Calculated properties

At the r2SCAN+D3(BJ) level, SiO2 (P6222) (remark: doubtful: it includes the strain energy of another functional's geometry) shows an E − E(Cc) of -6.69 meV per atom.
At the MACE-MPA-0 (machine-learned potential) level, Al2PAs (Cm) shows an E − E(Cc) of 0.01 meV per atom.